DFT results

Within r²SCAN, a (010)-oriented surface of orthorhombic nickel germanide in Pnma, no. 62 (6.9 Å thick) is found to have an electronic density of states near the Fermi level (within about 0.2 eV) of 0.469 states/eV per atom.